DFT results

With r2SCAN ΔSCF on r2SCAN+rVV10 geometries, we obtain for a C atom (bonded to H and 2 C; 3.0 Å above the adsorbate-free surface's top heavy atom) of intact adsorbed pyridine on bare C54-TiSi2(001) (coverage 0.64 per nm²) (remark: not checked against measurements; the thin slab distorts; the surface is metastable, as it has a lower form) a core-level C 1s binding-energy shift (relative to C bonded to H and 2 C in gaseous pyridine, 1.39 and 1.39 Å from its heavy neighbours, after adding the adsorbate-free surface's work function) of -2.91 eV, an initial-state part of the C 1s shift (relative to C bonded to H and 2 C in gaseous pyridine, 1.39 and 1.39 Å from its heavy neighbours, after adding the adsorbate-free surface's work function) of 0.39 eV and a final-state (screening) part of the C 1s shift (relative to C bonded to H and 2 C in gaseous pyridine, 1.39 and 1.39 Å from its heavy neighbours, after adding the adsorbate-free surface's work function) of -3.30 eV.
Calculations on the O–P complex (O_C–P_Si) in zinc blende silicon carbide (ground-state configuration in each charge state) with hybrid DFT (HSE06) (remark: the pair may not be bound; not checked against measurements) yield a relaxation volume (charge +2, Fermi level at the valence band top) of -0.5 Å³, a relaxation volume (charge +2, Fermi level at the conduction band bottom) of -1.4 Å³, a slope of the formation energy with tensile biaxial strain in the (001) plane (charge +2, Fermi level at the valence band top) of 10 meV/%, a slope of the formation energy with tensile strain under uniaxial stress along [110] (charge +2, Fermi level at the valence band top, minimum over orientations) of -61 meV/% and a slope of the formation energy with tensile strain under uniaxial stress along [110] (charge +2, Fermi level at the valence band top, maximum over orientations) of 72 meV/%.
With rev-vdW-DF2, we obtain for substitutional defect Ge_S in an unsupported 1T-HfS₂ sheet one monolayer thick (remark: a shallow level, mostly set by the cell's size; depends on the cell's size; such values missed their lab check) a transition level above valence band (+2/+1) of 0.65 eV, a transition level below conduction band (+2/+1) of 0.57 eV and a transition level relative to the vacuum level (+2/+1) of -5.87 eV.
With ωB97X-D3(BJ), we obtain for gaseous RuH(OSiF(OSiH3)2)(chd)(CO)2 (chd: 1,3-cyclohexadiene) a dipole moment of 6.78 D.
Calculations on aniline adsorbed on silicon (100)-(2×1) surface in which every dimer carries one OH group and one hydrogen atom (OH always on the same side of the row) (1.18 nm² surface unit cell) with rev-vdW-DF2//r2SCAN+rVV10 (remark: not checked against measurements) yield a molecular adsorption energy (negative if bound) of -0.76 eV.
With RPBE ΔSCF on r2SCAN+rVV10 geometries, we obtain for a surface Ti atom (bonded to 5 N, and to N of the adsorbate; 0.2 Å above the adsorbate-free surface's top heavy atom) beside the adsorbed product of the step SiMe3(NMe2) → SiMe3* + NMe2* on clean TiN(100) (θ = 0.86 nm⁻²) (remark: its lab check passed, but had no case like this; the product may have lower forms) a core-level Ti 2p3/2 binding-energy shift (relative to the substrate's own line) of 0.38 eV.
With RPBE on r2SCAN+rVV10 geometries, we obtain for Al adatom on a free-standing h-BN monolayer with a 21.8° 5-7 grain boundary with N-N bonds (remark: not checked against measurements; the highest hop lies on one face, not in the crossing) a barrier to pass through the sheet from its deepest site of 2.43 eV.
With harmonic transition-state theory on r2SCAN+rVV10//rev-vdW-DF2, we obtain for the reaction CHCHCHCHC* + O* → CHCCHCHC* + OH* on Ru(10-11) (remark: the same calculation in rev-vdW-DF2 missed its lab check on barriers) a log10 of the forward rate constant in s⁻¹ (200 °C, per site at unit coverages) of -4.9, a log10 of the forward rate constant in s⁻¹ (300 °C, per site at unit coverages) of -1.7, a log10 of the forward rate constant in s⁻¹ (400 °C, per site at unit coverages) of 0.6 and a log10 of the backward rate constant in s⁻¹ (300 °C, per site at unit coverages) of 2.3.
Calculations on the reaction Mo(CO)6 → MoC6O6(NH2)* (in which the surface's Si-N bond parts, with what it took from the surface in brackets) at a full inhibitor layer of methanesulfonic acid (bound by MeSO3H + NH2* → CH3SO3* + NH3; 3.4 per nm²) on a-Si₃N₄ with 4.3 NH₂/nm² and 4.3 NH/nm² (in-plane cell area 1.16 nm², pressure of the gas 10 Pa) with transition-state theory on HSE06-D3(BJ)//r2SCAN+rVV10 (remark: not checked against measurements; an unconfirmed saddle; its edge-sharing tetrahedra may be unusually reactive; one patch of a glass that a learned potential made; the product can fall back, so it assumes a further step that takes 1 s; the slab has a lower form; with estimated vibrations) yield a log10 of the net rate per site in s⁻¹, ignoring competing reactions (150 °C) of -20.5, a log10 of the net rate per site in s⁻¹, ignoring competing reactions (250 °C) of -16.8 and a log10 of the net rate per site in s⁻¹, ignoring competing reactions (350 °C) of -15.6.
Calculations on the dissociation of adsorbed CH₃C(CH₂)NH₂ into adsorbed CH₂C(CH₂)NH₂ and H on Mo/N-terminated β-Mo₂N(001) with rev-vdW-DF2 (remark: not checked against measurements; the program warned about an electronic state) yield a reaction energy (each species adsorbed separately) of -0.40 eV.
Calculations on aniline adsorbed on wurtzite CoO(0001) with 5.7 bridging OH per nm² (a model of cobalt's native oxide) (1.40 nm² cell, gas at 10 Pa) with transition-state theory on optB88-vdW//r2SCAN+rVV10 (remark: not checked against measurements; includes a rearrangement of the surface; this method nearly closes the oxide's gap) yield a log10 of the equilibrium fractional coverage by the intact molecule, ignoring reactions (250 °C) of -0.1.
With HSE06 on r2SCAN geometries, we obtain for an O atom (bonded to 1 In and 2 Ga at 1.86 to 2.09 Å) in non-crystalline In-Ga oxide of metal composition In:Ga = 1:2 (quenched sample no. 2, free of defects) (remark: such values missed their lab check; a learned potential made the glass) a quadrupole coupling C_Q of ¹⁷O of 6.02 MHz.